{"compound": "NiAl (nickel monoaluminide)", "space_group": "#221", "system": "freestanding 1.07-nm-thick (111)-oriented thin film, conduction along [10-1] at 300 K, decomposed by atomic-sphere projection, ordered array of 7.1 oxygen adatoms per nm² on the upper face of 13 atomic layers ending in aluminum on both sides", "method": "r2SCAN meta-GGA", "G_ads/G_total (ballistic, adsorbed O) [%]": 1.4, "layer-resolved ballistic conductance fraction (layer 1 from the top, Al plane) [%]": 1.4, "layer-resolved ballistic conductance fraction (layer 2 from the top, Ni plane) [%]": 10.3, "layer-resolved ballistic conductance fraction (layer 3 from the top, Al plane) [%]": 1.3, "layer-resolved ballistic conductance fraction (layer 4 from the top, Ni plane) [%]": 14.2, "layer-resolved ballistic conductance fraction (layer 5 from the top, Al plane) [%]": 1.3}
{"compound": "CuAl2", "space_group": "I4/mcm", "system": "free-standing 0.57 nm thick (110) film, 5 atomic layers, both faces Al-terminated and cut 1.35 Å above the next Al layer, with 4.9 Cl atoms/nm² adsorbed in an ordered layer on the top face, 300 K, current along [001], by projection on atomic spheres", "method": "r2SCAN meta-GGA", "G_ads/G_total (ballistic, adsorbed Cl) [%]": 6.0, "layer-resolved ballistic conductance fraction (layer 1 from the top, Al plane) [%]": 17.4, "layer-resolved ballistic conductance fraction (layer 2 from the top, Al plane) [%]": 5.7, "layer-resolved ballistic conductance fraction (layer 3 from the top, Cu plane) [%]": 41.9, "layer-resolved ballistic conductance fraction (layer 4 from the top, Al plane) [%]": 8.2, "layer-resolved ballistic conductance fraction (layer 5 from the top, Al plane) [%]": 20.8}
{"compound": "Mo (molybdenum)", "space_group": "#229", "system": "freestanding 0.67-nm-thick (110)-oriented thin film, 3 ML, T = 300 K, I ∥ [1-1-1], atomic-sphere projection", "method": "r2SCAN meta-GGA", "layer-resolved ballistic conductance fraction (layer 1 from the top) [%]": 39.6, "layer-resolved ballistic conductance fraction (layer 2 from the top) [%]": 20.8}
{"compound": "Cu (copper)", "space_group": "#225", "system": "freestanding 0.83-nm-thick (111)-oriented thin film, 4 ML, T = 300 K, I ∥ [10-1], atomic-sphere projection", "method": "r2SCAN meta-GGA", "layer-resolved ballistic conductance fraction (layer 1 from the top) [%]": 25.9, "layer-resolved ballistic conductance fraction (layer 2 from the top) [%]": 24.1}
{"compound": "NiSi2", "space_group": "Fm-3m", "system": "free-standing 1.79 nm thick (100) film, 13 atomic layers, both faces Si-terminated, 300 K, current along [011], by projection on atomic spheres", "method": "r2SCAN meta-GGA", "layer-resolved ballistic conductance fraction (layer 1 from the top, Si plane) [%]": 14.0, "layer-resolved ballistic conductance fraction (layer 2 from the top, Ni plane) [%]": 11.9, "layer-resolved ballistic conductance fraction (layer 3 from the top, Si plane) [%]": 4.3, "layer-resolved ballistic conductance fraction (layer 4 from the top, Ni plane) [%]": 7.6, "layer-resolved ballistic conductance fraction (layer 5 from the top, Si plane) [%]": 4.0, "layer-resolved ballistic conductance fraction (layer 6 from the top, Ni plane) [%]": 6.3}
{"compound": "Ru (ruthenium)", "space_group": "#194", "system": "freestanding 1.07-nm-thick (0001)-oriented thin film, 5-atomic-layer slab, ordered O adsorption on the top side at 7.9 × 10¹⁴ atoms/cm², conduction along [11-20] at 300 K, site-projected within atomic spheres", "method": "r2SCAN meta-GGA", "G_ads/G_total (ballistic, adsorbed O) [%]": 1.3, "layer-resolved ballistic conductance fraction (layer 1 from the top) [%]": 22.3, "layer-resolved ballistic conductance fraction (layer 2 from the top) [%]": 18.8, "layer-resolved ballistic conductance fraction (layer 3 from the top) [%]": 16.7, "layer-resolved ballistic conductance fraction (layer 4 from the top) [%]": 16.9, "layer-resolved ballistic conductance fraction (layer 5 from the top) [%]": 23.9}
{"compound": "NiSi (nickel monosilicide)", "space_group": "#62", "system": "suspended 1.07 nm diameter [001]-oriented nanowire, wire stoichiometry Ni21Si21, 42-atom 1D unit cell, axial current, 300 K, resolved by projection on spheres around the atoms", "method": "r2SCAN meta-GGA", "remark": "partly reconstructed from the ideal cut", "fraction of the ballistic conductance carried by undercoordinated atoms [%]": 72.0}
{"compound": "Ir (iridium)", "space_group": "#225", "system": "suspended 1.69 nm diameter [110]-oriented nanowire, longitudinal transport at 300 K, 43 atoms per period, from projections onto atom-centered spheres", "method": "r2SCAN meta-GGA", "remark": "the k-mesh may miscount a channel", "fraction of the ballistic conductance carried by undercoordinated atoms [%]": 54.0}
{"compound": "CoSi (cobalt monosilicide)", "space_group": "#198", "system": "suspended 0.75 nm diameter [111]-oriented nanowire, wire stoichiometry Co16Si16, 32-atom 1D unit cell, axial current, 300 K, resolved by projection on spheres around the atoms", "method": "r2SCAN meta-GGA", "remark": "partly reconstructed from the ideal cut; a lower magnetic state may have been missed; magnetic here, unlike the bulk, perhaps spuriously; gapped, so only thermal carriers conduct and the value is very unsure", "fraction of the ballistic conductance carried by undercoordinated atoms [%]": 89.0}
{"compound": "Al3Sc", "space_group": "Pm-3m", "system": "free-standing 0.72 nm thick (110) film, 5 atomic layers, both faces Al-terminated, with 4.2 H atoms/nm² adsorbed in an ordered layer on the top face, 300 K, current along [001], by projection on atomic spheres", "method": "r2SCAN meta-GGA", "G_ads/G_total (ballistic, adsorbed H) [%]": 0.4, "layer-resolved ballistic conductance fraction (layer 1 from the top, Al plane) [%]": 8.8, "G_layer/G_total (ballistic, layer 2 from the top, Al/Sc) [%]": 36.6, "layer-resolved ballistic conductance fraction (layer 3 from the top, Al plane) [%]": 7.8, "G_layer/G_total (ballistic, layer 4 from the top, Al/Sc) [%]": 33.4, "layer-resolved ballistic conductance fraction (layer 5 from the top, Al plane) [%]": 13.0}
{"compound": "RuAl", "space_group": "Pm-3m", "system": "free-standing 2.95 nm thick (110) film, 14 atomic layers, with 7.9 O atoms/nm² adsorbed in an ordered layer on the top face, 300 K, current along [001], by projection on atomic spheres", "method": "r2SCAN meta-GGA", "remark": "magnetic here, unlike the bulk, perhaps spuriously; functionals differ widely on its moments", "G_layer/G_total (ballistic, layer 6 from the top, Al/Ru) [%]": 7.5, "G_layer/G_total (ballistic, layer 7 from the top, Al/Ru) [%]": 7.2, "G_layer/G_total (ballistic, layer 8 from the top, Al/Ru) [%]": 7.2, "G_layer/G_total (ballistic, layer 9 from the top, Al/Ru) [%]": 7.3, "G_layer/G_total (ballistic, layer 10 from the top, Al/Ru) [%]": 7.3, "G_layer/G_total (ballistic, layer 11 from the top, Al/Ru) [%]": 7.4}
{"compound": "Al (aluminum)", "space_group": "#225", "system": "freestanding 1.38-nm-thick (111)-oriented thin film, 6 ML, T = 300 K, I ∥ [10-1], atomic-sphere projection", "method": "r2SCAN meta-GGA", "layer-resolved ballistic conductance fraction (layer 1 from the top) [%]": 18.1, "layer-resolved ballistic conductance fraction (layer 2 from the top) [%]": 16.3, "layer-resolved ballistic conductance fraction (layer 3 from the top) [%]": 15.6}
{"compound": "Rh (rhodium)", "space_group": "#225", "system": "freestanding 1.75-nm-thick (110)-oriented thin film, 13 ML, T = 300 K, I ∥ [1-10], atomic-sphere projection", "method": "r2SCAN meta-GGA", "remark": "magnetic here, unlike the bulk, perhaps spuriously; functionals differ widely on its moments", "layer-resolved ballistic conductance fraction (layer 1 from the top) [%]": 8.0, "layer-resolved ballistic conductance fraction (layer 2 from the top) [%]": 7.7, "layer-resolved ballistic conductance fraction (layer 3 from the top) [%]": 7.1, "layer-resolved ballistic conductance fraction (layer 4 from the top) [%]": 8.4, "layer-resolved ballistic conductance fraction (layer 5 from the top) [%]": 7.2, "layer-resolved ballistic conductance fraction (layer 6 from the top) [%]": 7.4}
{"compound": "MoSi2 (molybdenum disilicide)", "space_group": "#139", "system": "freestanding 1.13-nm-thick (110)-oriented thin film, 5-atomic-layer slab, ordered H adsorption on the top side at 5.6 × 10¹⁴ atoms/cm², conduction along [1-1-1] at 300 K, site-projected within atomic spheres", "method": "r2SCAN meta-GGA", "G_ads/G_total (ballistic, adsorbed H) [%]": 0.4, "G_layer/G_total (ballistic, layer 1 from the top, Mo/Si) [%]": 47.2, "G_layer/G_total (ballistic, layer 2 from the top, Mo/Si) [%]": 4.5, "G_layer/G_total (ballistic, layer 3 from the top, Mo/Si) [%]": 5.2, "G_layer/G_total (ballistic, layer 4 from the top, Mo/Si) [%]": 6.5, "G_layer/G_total (ballistic, layer 5 from the top, Mo/Si) [%]": 36.2}